Simulation summary

HfPt2Cu [Pmmn] by MACE-MPA-0 (machine-learned potential) => shear modulus (Hill average) 67.23 GPa, Young's modulus (Hill average) 180.8 GPa, Poisson's ratio (Hill average) 0.344, longitudinal speed of sound in a polycrystal 4.124 km/s, transverse speed of sound in a polycrystal 2.009 km/s, elastic Debye temperature 268.0 K